We ran r²SCAN+U on Pt2CrTiO6 (P2/m) and found that its average volume per atom is 12.0 Å³ per atom.

We ran derived from diffusion Monte Carlo on cohesion (with LDA's fixed nodes) and from the RPA on formation and cohesion (on r²SCAN's orbitals) on B3AsO6 (R3) and found that its RPA underbinding in the cohesive energy is 0.35 eV atom⁻¹.

We ran r²SCAN on CuGa3O5 (P4/nmm) and found that its density ρ is 5.83 g/cc, its decomposition energy (negative if stable) is 290 meV per atom, its cohesive energy is 4.50 eV atom⁻¹ and its total DOS at the Fermi energy is 0.10 per eV per atom.

We ran r²SCAN on Sr3Tm2Si5 (P2_1/m) (remark: 4f moments left out; the magnetic order is undecided) and found that its total magnetic moment per atom is 0.02 μB per atom.

When the RuO2(2 1 0) surface (P4_2/mnm) is calculated with GGA-PBEsol, the γ_surf is 1.60 J/m².

We ran r²SCAN on the MgAl6As4Te4(3 3 1) surface (F-43m) (remark: may be polar) and found that its γ_surf is 0.74 J/m².

When RbNbO3 (P-1) is calculated with HSE, the calculated bandgap energy is 5.07 eV.

When berlinite (AlPO4) is calculated with r²SCAN, the shear modulus G is 33 GPa and the elastic modulus is 75 GPa. As measured, it has a shear modulus of 33 GPa (berlinite, 298 K, isotropic average, constant electric field).

When Nb3TeI6Br (P3m1) is calculated with rev-vdW-DF2, the density ρ is 6.03 g/cc and the decomposition energy (negative if stable) is 23 meV per atom.

We ran r²SCAN on LuMoGe (Cmcm) and found that its total magnetic moment per atom is 0.00 μB per atom.

When K3SrF5 (P2_1/c) is calculated with r²SCAN, the formation energy from the elements is -3.34 eV atom⁻¹.

When YZn3GaBi4 (I4mm) is calculated with r²SCAN+rVV10, the density ρ is 8.76 g/cc, the decomposition energy (negative if stable) is 152 meV per atom, the cohesive energy is 2.65 eV atom⁻¹ and the total DOS at the Fermi energy is 0.39 per eV per atom.

When HgGaAsTe (P3m1) is calculated with r²SCAN, the formation energy from the elements is -0.21 eV atom⁻¹.

When NaGaTe2 (I4/mcm) is calculated with a fit to the RPA's screening (on r²SCAN's bands), the inverse screening length is 1.12 Å⁻¹.

When Ti3Tc2O10 (I41md) is calculated with r²SCAN+U, the total magnetic moment per atom is 0.00 μB per atom.

We ran r²SCAN+rVV10 on Li2MgAs2 (P63mc) and found that its density ρ is 3.17 g/cc, its decomposition energy (negative if stable) is 160 meV per atom, its cohesive energy is 2.83 eV atom⁻¹ and its total DOS at the Fermi energy is 0.15 per eV per atom.